{"formula": "CaSiB", "sg": "P6̄m2", "xc": "r2SCAN", "unscreened Drude plasma frequency ħω_p [eV]": 4.73, "lowest principal unscreened plasma frequency [eV]": 4.16, "lowest plasmon energy [eV]": 15.74, "threshold photon energy ħω_ib for interband absorption [eV]": 1.04, "solar absorptance of an opaque sample [%]": 59, "luminous transmittance T_lum for a 10 nm thin film [%]": 63}
{"formula": "ScSbO₃", "sg": "C2/c", "xc": "r2SCAN", "average net Bader charge per Sc atom [e]": 2.13, "average net Bader charge per Sb atom [e]": 1.91, "average net Bader charge per O atom [e]": -1.35}
{"formula": "IrAg₂KBr₈", "sg": "P1̄", "case": "Ir-193 Mossbauer data", "xc": "r2SCAN+rVV10", "Ir isomer shift relative to Ir metal [mm/s]": -1.59}
{"formula": "Zr₅Si₂Te", "sg": "I4/mcm", "xc": "r2SCAN", "number of electrons in occupied 4d states per Zr atom": 3.2, "centroid of the occupied Zr 4d PDOS (E_F = 0) [eV]": -1.68, "number of electrons in occupied 3p states per Si atom": 2.9, "centroid of the occupied Si 3p PDOS (E_F = 0) [eV]": -2.90, "number of electrons in occupied 5s states per Te atom": 1.6, "centroid of the occupied Te 5s PDOS (E_F = 0) [eV]": -12.90}
{"formula": "Fe₄MnMo", "sg": "F4̄3m", "xc": "r2SCAN", "V_zz at the Mo nucleus [×10²¹ V/m²]": 0.00, "V_zz at the Mn nucleus [×10²¹ V/m²]": 0.00, "V_zz at the Fe nucleus [×10²¹ V/m²]": -6.83, "η of the EFG at Fe": 0.00}
{"formula": "C₅H₉N₃", "sg": "P2₁/c", "xc": "r2SCAN+rVV10", "Bader volume averaged over C sites [Å3]": 7.1, "Bader volume averaged over H sites [Å3]": 5.5, "Bader volume averaged over N sites [Å3]": 13.2}
{"formula": "YbBr₂", "sg": "Pbca", "xc": "r2SCAN+rVV10", "shear modulus [GPa]": 16.8, "Young modulus [GPa]": 43.1, "Poisson's ratio ν": 0.28, "ρ [g/cm^3]": 6.44, "bulk modulus [GPa]": 32.4, "universal anisotropy index A^U": 0.33}
{"formula": "Fe₂ZrBC", "sg": "Cmcm", "xc": "r2SCAN", "maximum spin moment within an atomic sphere [Bohr magnetons]": 1.96, "energy difference E_non-AM − E_AM between the most stable non-altermagnetic and altermagnetic orders [meV per magnetic atom]": -80}
{"formula": "CaMg4Pd", "sg": "Pmma", "xc": "r2SCAN", "real part of the dielectric function at 633 nm": -13, "imaginary permittivity ε″ at 633 nm": 13}
{"formula": "Rb₂S₅", "sg": "P2₁2₁2₁", "xc": "r2SCAN+rVV10 shifted to the HSE06 gap", "refractive index in the long-wavelength limit": 2.08, "high-frequency dielectric constant ε_∞": 4.32, "refractive index n (λ = 589 nm)": 2.20, "Δn(λ → ∞)": 0.101, "Δn at 589 nm": 0.128, "constringence": 8.7}
{"formula": "BiNaO₂", "sg": "C2/c", "xc": "r2SCAN", "V_zz at the Na nucleus [×10²¹ V/m²]": -1.19, "η of the EFG at Na": 0.05, "magnitude of the Na quadrupole coupling constant [MHz]": 2.99, "highest ν_NQR(Na) [MHz]": 1.50, "V_zz at the Bi nucleus [×10²¹ V/m²]": -58.7, "η of the EFG at Bi": 0.77}
{"formula": "MnY₂C₄", "sg": "P1̄", "xc": "r2SCAN", "stiffness coefficient c44 [GPa]": 68.0, "stiffness coefficient c55 [GPa]": 59.2, "stiffness coefficient c66 [GPa]": 56.2, "stiffness coefficient c14 [GPa]": 7.8, "stiffness coefficient c15 [GPa]": -2.5, "stiffness coefficient c16 [GPa]": 8.9}